Formula & Space group & Method & Calculated bandgap [eV] \\
\hline
Ge3Si3N8 & R3 & HSE06@PBE & 4.59 \\